Simulation summary

the study of doping limits (r2SCAN, against HSE06's band edges) gives α-AlAsO4 a p-type pinning energy relative to the VBM of 1.41 eV. the study of doping limits (r2SCAN+rVV10, against HSE06's band edges) predicts that Cd4TeSe3 (I-42m) has a p-type pinning energy relative to the VBM of -0.06 eV and a depth of the n-type pinning level below the bottom of the conduction band of -0.77 eV. the study of doping limits (r2SCAN+rVV10, against HSE06's band edges) predicts that ZnAlON (Pmc2_1) has a p-type pinning energy relative to the VBM of 1.52 eV. the study of doping limits (r2SCAN, against HSE06's band edges) gives AgCdAlTe3 (Cc) a p-type pinning energy relative to the VBM of 0.16 eV and a depth of the n-type pinning level below the bottom of the conduction band of 0.55 eV. the study of doping limits (r2SCAN, against HSE06's band edges) gives AgGeSiP3 (Cc) a p-type pinning energy relative to the VBM of -0.26 eV. the study of doping limits (r2SCAN, against HSE06's band edges) predicts that LiAl3As2Te2 (P-4m2) has a p-type pinning energy relative to the VBM of 0.20 eV and a depth of the n-type pinning level below the bottom of the conduction band of 0.33 eV. the study of doping limits (r2SCAN+rVV10, against HSE06's band edges) predicts that In4GeAs2S (I-4) has a p-type pinning energy relative to the VBM of 0.62 eV and a depth of the n-type pinning level below the bottom of the conduction band of -0.332 eV. the study of doping limits (r2SCAN, against HSE06's band edges) predicts that CdGa4Sb4Se (Cm) has a p-type pinning energy relative to the VBM of -0.37 eV, a depth of the n-type pinning level below the bottom of the conduction band of -0.10 eV and a larger of the n-type and p-type doping limits of -0.10 eV. the study of doping limits (r2SCAN, against HSE06's band edges) gives CsGaP (C2/m) a p-type pinning energy relative to the VBM of -0.59 eV, a depth of the n-type pinning level below the bottom of the conduction band of 0.19 eV and a lower of the two doping limits, each measured into the gap from its band edge of -0.59 eV. the study of doping limits (r2SCAN, against HSE06's band edges) gives TmBiO3 (R3c) a p-type pinning energy relative to the VBM of 1.29 eV. the study of doping limits (r2SCAN+rVV10, against HSE06's band edges) gives MgZn4Se5 (I-4) a p-type pinning energy relative to the VBM of -0.29 eV, a depth of the n-type pinning level below the bottom of the conduction band of 0.02 eV and a larger of the n-type and p-type doping limits of 0.02 eV. the study of doping limits (r2SCAN, against HSE06's band edges) predicts that Zn2SnSe4 (I-4) has a p-type pinning energy relative to the VBM of 0.42 eV, a depth of the n-type pinning level below the bottom of the conduction band of -0.07 eV and a larger of the n-type and p-type doping limits of 0.42 eV. the study of doping limits (r2SCAN, against HSE06's band edges) gives Ca2Ge3O8 (C2/m) a p-type pinning energy relative to the VBM of 1.05 eV and a depth of the n-type pinning level below the bottom of the conduction band of 0.25 eV. the study of doping limits (r2SCAN, against HSE06's band edges) gives In5P3Te3 (Cm) a p-type pinning energy relative to the VBM of 0.87 eV and a depth of the n-type pinning level below the bottom of the conduction band of -0.46 eV. the study of doping limits (r2SCAN+rVV10, against HSE06's band edges) gives AgZn2InS4 (I-4) a p-type pinning energy relative to the VBM of 0.68 eV and a depth of the n-type pinning level below the bottom of the conduction band of 0.485 eV. the study of doping limits (r2SCAN+rVV10, against HSE06's band edges) gives NaBC (P6_3/mmc) a p-type pinning energy relative to the VBM of -0.28 eV, a depth of the n-type pinning level below the bottom of the conduction band of 0.82 eV and a larger of the n-type and p-type doping limits of 0.82 eV. the study of doping limits (r2SCAN, against HSE06's band edges) gives CaNb2O4 (Pbcm) a p-type pinning energy relative to the VBM of -1.20 eV and a depth of the n-type pinning level below the bottom of the conduction band of 0.36 eV. the study of doping limits (r2SCAN, against HSE06's band edges) gives CaPrAlO4 (Cmcm) a p-type pinning energy relative to the VBM of 1.44 eV, a depth of the n-type pinning level below the bottom of the conduction band of 0.26 eV and a lower of the two doping limits, each measured into the gap from its band edge of 0.26 eV. the study of doping limits (r2SCAN, against HSE06's band edges) predicts that KTaO3 (Pm-3m) has a p-type pinning energy relative to the VBM of 0.91 eV and a depth of the n-type pinning level below the bottom of the conduction band of -1.26 eV. the study of doping limits (r2SCAN+rVV10, against HSE06's band edges) gives Cd5Te4Se (I-4) a p-type pinning energy relative to the VBM of -0.17 eV and a depth of the n-type pinning level below the bottom of the conduction band of -0.401 eV. the study of doping limits (r2SCAN+rVV10, against HSE06's band edges) predicts that Mg2Cd2Te3Se (Cm) has a p-type pinning energy relative to the VBM of 0.06 eV and a depth of the n-type pinning level below the bottom of the conduction band of -0.135 eV. the study of doping limits (r2SCAN+rVV10, against HSE06's band edges) predicts that pyrite-type CdSe2 has a p-type pinning energy relative to the VBM of -0.46 eV. the study of doping limits (r2SCAN+rVV10, against HSE06's band edges) predicts that CuHg2BS4 (I-42m) has a p-type pinning energy relative to the VBM of 0.46 eV and a depth of the n-type pinning level below the bottom of the conduction band of 0.60 eV. the study of doping limits (r2SCAN, against HSE06's band edges) predicts that SrGeSe2 (P21/c) has a p-type pinning energy relative to the VBM of -0.03 eV and a depth of the n-type pinning level below the bottom of the conduction band of 0.672 eV. the study of doping limits (r2SCAN+rVV10, against HSE06's band edges) gives Hg2CdTe2S (Imm2) a p-type pinning energy relative to the VBM of -0.22 eV and a depth of the n-type pinning level below the bottom of the conduction band of -0.48 eV. the study of doping limits (r2SCAN+rVV10, against HSE06's band edges) predicts that CuHgInTe3 (C222_1) has a p-type pinning energy relative to the VBM of -0.04 eV, a depth of the n-type pinning level below the bottom of the conduction band of 0.20 eV and a lower of the two doping limits, each measured into the gap from its band edge of -0.04 eV. the study of doping limits (r2SCAN, against HSE06's band edges) gives Ba2In2O5 (Ima2) a p-type pinning energy relative to the VBM of 0.23 eV and a depth of the n-type pinning level below the bottom of the conduction band of -0.33 eV. the study of doping limits (r2SCAN+rVV10, against HSE06's band edges) predicts that Cu2HgGeTe2S2 (C2) has a p-type pinning energy relative to the VBM of -0.14 eV and a depth of the n-type pinning level below the bottom of the conduction band of 0.34 eV. the study of doping limits (r2SCAN, against HSE06's band edges) gives SrCa2O3 (P-3m1) a p-type pinning energy relative to the VBM of 0.09 eV and a depth of the n-type pinning level below the bottom of the conduction band of 0.11 eV. the study of doping limits (r2SCAN+rVV10, against HSE06's band edges) gives Sb2Se2S (Pnma) a p-type pinning energy relative to the VBM of 0.19 eV, a depth of the n-type pinning level below the bottom of the conduction band of 0.35 eV and a larger of the n-type and p-type doping limits of 0.35 eV. the study of doping limits (r2SCAN, against HSE06's band edges) predicts that Hg3TeS2 (Cc) has a p-type pinning energy relative to the VBM of 0.06 eV. the study of doping limits (r2SCAN, against HSE06's band edges) predicts that CuIn5S8 (P-42m) has a p-type pinning energy relative to the VBM of 0.89 eV and a depth of the n-type pinning level below the bottom of the conduction band of -0.14 eV.